First-principles data

With r2SCAN meta-GGA, we obtain for the (10-10) surface of Mg3Ir2PtIn3 (P-62m) (13.2 Å film) a mean nearest-neighbor separation of 2.691 Å, a film thickness (nucleus to nucleus) of 11.92 Å and a shortest nearest-neighbor distance of 2.607 Å.
With r2SCAN meta-GGA, we obtain for an AlCuCr(110) slab (P4/nmm, No. 129) (8.3 Å thick film) a mean nearest-neighbor separation of 2.398 Å, a film thickness (nucleus to nucleus) of 6.559 Å and a shortest nearest-neighbor distance of 2.216 Å.
With r2SCAN+D3(BJ), we obtain for an atomically thin sheet of AcFBrI (R3m, No. 160) (2-layer) a mean nearest-neighbor separation of 2.927 Å, a thickness excluding van der Waals radii of 11.79 Å and a mean interlayer distance of 7.527 Å.
Calculations on a Ru<sub>6</sub>Ta<sub>5</sub>Zr(001) slab (P2/m, No. 10) (13.6 Å thick film) with r2SCAN meta-GGA yield a mean nearest-neighbor separation of 2.672 Å, a film thickness (nucleus to nucleus) of 11.46 Å and a shortest nearest-neighbor distance of 2.568 Å.
Calculations on an YGeS(101) slab (P4/nmm, No. 129) (6.9 Å thick film) with r2SCAN meta-GGA yield a mean nearest-neighbor separation of 2.587 Å, a film thickness (nucleus to nucleus) of 5.902 Å and a shortest nearest-neighbor distance of 2.390 Å.
Calculations on a (110)-oriented film of MnW<sub>2</sub>Ti (thickness ~9 Å, Zr replacing the outermost Ti atoms) with GGA-PBEsol yield a mean nearest-neighbor separation of 2.553 Å, a thickness excluding van der Waals radii of 7.106 Å and a substituent–host nearest-neighbor distance in the film of 2.701 Å.
Calculations on an Al<sub>4</sub>GaN<sub>2</sub>As<sub>3</sub>(11-20) slab (R3m, No. 160) (7.3 Å thick film) with r2SCAN meta-GGA yield a mean nearest-neighbor separation of 2.119 Å, a film thickness (nucleus to nucleus) of 7.002 Å and a shortest nearest-neighbor distance of 1.804 Å.
Calculations on the (10-10) surface of MgAgCl3 (P-31m) (11.4 Å film) with r2SCAN meta-GGA yield a mean nearest-neighbor separation of 2.410 Å, a film thickness (nucleus to nucleus) of 10.48 Å and a shortest nearest-neighbor distance of 2.316 Å.
With r2SCAN meta-GGA, we obtain for a NiPt<sub>6</sub>Co<sub>2</sub>(010) slab (Fmmm, No. 69) (16.8 Å thick film) a mean nearest-neighbor separation of 2.597 Å, a film thickness (nucleus to nucleus) of 14.90 Å and a shortest nearest-neighbor distance of 2.580 Å.
Calculations on the (11-20) surface of Co3Zn (P-6m2) (5.0 Å film) with r2SCAN meta-GGA yield a mean nearest-neighbor separation of 2.396 Å, a film thickness (nucleus to nucleus) of 4.011 Å and a shortest nearest-neighbor distance of 2.364 Å.
Calculations on a (100)-oriented film of Zn<sub>2</sub>LaMg<sub>2</sub> (slab thickness of about 9 Å, indexed in the ordered cell, La atoms nearest the surface replaced with Sc) with GGA-PBEsol yield a mean nearest-neighbor separation of 2.683 Å, a thickness excluding van der Waals radii of 6.398 Å and a substituent–host nearest-neighbor distance in the film of 2.824 Å.
With r2SCAN meta-GGA, we obtain for a VCsSe<sub>3</sub>(110) slab (C222<sub>1</sub>, No. 20) (12.9 Å thick film) a mean nearest-neighbor separation of 2.599 Å, a film thickness (nucleus to nucleus) of 10.66 Å and a shortest nearest-neighbor distance of 2.292 Å.